BiAlSe2F4 (No. 2)
functional: r2SCAN+rVV10
ρ_calc: 5.25 g/cm^3
E_compound − E_competing phases: 136 meV/atom
cohesive energy: 4.26 eV/atom

L12 TiPd3
functional: DFT (r2SCAN)
ρ_calc: 10.33 g/cm^3
cohesive energy: 4.90 eV/atom
electronic DOS g(E_F): 0.304 per eV per atom

Bi2CuAlS5 (Cmc21)
functional: r2SCAN+rVV10
ρ_calc: 5.53 g/cm^3
E_compound − E_competing phases: 69 meV/atom
cohesive energy: 3.76 eV/atom

TiWS4 (Cm)
functional: r2SCAN+rVV10
ρ_calc: 5.33 g/cm^3
E_compound − E_competing phases: 37 meV/atom
cohesive energy: 5.45 eV/atom
electronic DOS g(E_F): 0.10 per eV per atom